Cd<sub>3</sub>MnO<sub>4</sub> (#47), on the lattice of MgCd3O4 / MACE-MPA-0 (machine-learned potential) (remark: without LO-TO splitting) / top optical phonon 440 cm⁻¹
TaTiSi (I4/mmm) / LDA (remark: doubtful: it includes the strain energy of another functional's geometry) / energy of formation -0.6 eV per atom